Computed values

At the DFT-PBE level, a Pb$_2$SSe(0 1 0) slab (C2/m, No. 12) (film thickness 10.5 Å) shows a work function of 4.27 eV. At the DFT-PBEsol level, a film, in (110) orientation, of Ti$_2$HgSn (thickness ≈ 7 Å, indexed as {101} in the underlying tetragonal cell, Zn substituted for the outermost Hg) shows a work function of 4.23 eV. At the DFT-PBEsol level, a Ta$_3$WN$_4$(1 0 0) slab (Imm2, No. 44) (film thickness 5.8 Å) shows a surface energy of 3.03 J/m2. At the MACE-MPA-0 (machine-learned potential) level, neutral antisite Ni on the Si sublattice ($\mathrm{Ni_{Si}}$) (10-fold site) in PdNiSi$_4$ (R$\bar{3}$m, No. 166) (24-atom simulation cell, with respect to the elemental phases) (remark: doubtful: it relaxed to a cell whose proportions differ from the given one's by over 8%) shows a defect formation energy of -0.69 eV. According to DFT-PBE, a PdNiIn$_3$(11$\bar{2}$0) slab (P3m1, No. 156) (film thickness 6.7 Å) has a density of states within about 0.2 eV of the Fermi level of 0.478 states/eV per atom. At the MACE-MPA-0 (machine-learned potential) level, B$_2$NP (P3m1, No. 156) shows a volume of 9.1 Å³/atom. At the DFT (r2SCAN) level, a free-standing 2D crystal of MgGe$_3$O$_4$ (remark: doubtful) shows an electron affinity of 3.05 eV. At the DFT (LDA) level, a neutral S vacancy ($\mathrm{Vac_{S}}$) (next to 3 Mo) in MoVS$_4$ (P$\bar{6}$m2, No. 187) (24-atom simulation cell, with respect to the elemental phases) (remark: doubtful: it includes the strain energy of another functional's geometry) shows a defect formation energy of 3.62 eV. At the RPBE level, a strontium zirconate(0 0 1) slab (Pnma, No. 62) (film thickness 5.8 Å) shows an electron affinity of 1.20 eV. According to DFT-PBE, a sheet of WMoSe4 (Pmma) (3 layers) has an electron affinity of 3.96 eV. At the DFT (r2SCAN) level, neutral antisite Si on the C sublattice ($\mathrm{Si_{C}}$) in Ge$_4$Si$_3$C (R3m, No. 160) (32-atom simulation cell) shows a density of states within about 0.4 eV of the Fermi level of 0.092 states/eV per atom. At the DFT-PBE level, Hf$_3$ZrGe$_2$Si$_6$ (C2, No. 5) (remark: doubtful: it includes the strain energy of another functional's geometry) shows an energy of formation of -0.49 eV/atom.